Calculated properties

LaAsSb in P4/nmm by LDA (remark: doubtful) -> electronic DOS in a window of about ±0.2 eV centered on the Fermi energy 0.730 states/eV per atom
VPt₄ in C2/m by LDA (remark: doubtful: it includes the strain energy of another functional's geometry) -> formation energy from the elements -0.37 eV atom⁻¹
CaAg2GeS4 in I-42m, -1.5% uniaxial strain along [001], other dimensions held by HSE06 -> theoretical band-gap energy 1.09 eV
NaMnAsO₄ in I4̄ by HSE06 -> theoretical band-gap energy 3.61 eV
SiHBr₃ in P6₃ by LDA (remark: without LO-TO splitting) -> highest phonon wavenumber at q = 0 (without LO–TO splitting) 2230 cm-1
cadmium hafnate (CdHfO₃) in R3̄ by HSE06 -> theoretical band-gap energy 4.58 eV
titanium diselenide (TiSe₂) in P6₃mc, under biaxial strain of -3% in the (0001) plane by LDA -> electronic DOS in a window of about ±0.2 eV centered on the Fermi energy 0.366 states/eV per atom, E_strained − E_unstrained 17.56 meV/atom, average in-plane stress (σxx + σyy)/2 (tensile > 0) -4.500 GPa
AlIr₂Cu₂₁ in P2/m by r2SCAN -> atomic volume 11.8 Å3/atom
Sc₂InS in R3m by mBEEF -> atomic volume 21.2 Å3/atom
FrKNaAs in P3̄m1 by PBEsol -> formation energy from the elements -0.33 eV atom⁻¹
MgAl₂TiO₆ in P3̄m1 by rigid-ion Morse (force field) -> lowest optical-branch frequency at the BZ center (negative for an imaginary mode) 99.29 cm-1
NiAgSn2 in P21/m, -4.5% uniaxial strain along [010], other dimensions held by HSE06 -> electronic DOS in a window of about ±0.2 eV centered on the Fermi energy 0.270 states/eV per atom, E_strained − E_unstrained 14.59 meV/atom, uniaxial stress (+ tensile, − compressive) -5.269 GPa
Cu₂GeS₂Te in Imm2 by PBEsol -> bulk elastic modulus 75 GPa
β-molybdenum disilicide, under biaxial strain of +1.6% in the (101̄0) plane by PBEsol -> E_strained − E_unstrained 10.34 meV/atom, average in-plane stress (σxx + σyy)/2 (tensile > 0) 7.767 GPa
CsRbNa₂Cd₂O₄ in C2, under biaxial strain of +1.2% in the (001) plane by SCAN -> theoretical minimum direct energy gap 1.718 eV
MgZn₄S₃Se₂ in Imm2 by PET-OMat-S (machine-learned potential) (remark: without LO-TO splitting) -> highest phonon wavenumber at q = 0 (without LO–TO splitting) 366 cm-1